Calculated properties

monoclinic Lu3O6Y in No. 8
functional: MACE-MPA-0 (machine-learned potential)
mixing energy relative to Y2O3 and Lu2O3 in the P-3m1 structure: 4.739 meV/atom